Computed values

compound  symmetry  functional  mean atomic volume [A^3/atom]
MgZnSn₂P₃Sb  P1, #1  r2SCAN  25.8